DFT results

Task: estimate the PBEsol on HSE06 geometries result for the Ir_Zr defect in monoclinic zirconia in P21/c (charge +2, spin 3/2, about C1 symmetry, nucleus: Zr with 7 O at 2.04 to 2.25 Å, 3.23 Å from the atom with the most spin) (remark: hardly checked against measurements for such a metal; the isotropic part lacks core polarization).
Answer: Zr-91 spin-dipolar hyperfine constant A_dip (A∥ = A_iso + 2A_dip) -1.19 MHz

Q: What does hybrid DFT (HSE06) give for Si_Hf–Sr_Hf in ordered Hf0.5Zr0.5O2 in Pc (polar orthorhombic phase, Hf and Zr in alternate (001) planes, charge -1, spin 1/2, about C1 symmetry, nucleus: Zr with 7 O at 2.06 to 2.34 Å, 2.15 Å from the atom with the most spin) (remark: this charge is never the stable one; the isotropic part lacks core polarization)?
A: The Zr-91 spin-dipolar hyperfine constant A_dip (A∥ = A_iso + 2A_dip) is -2.80 MHz.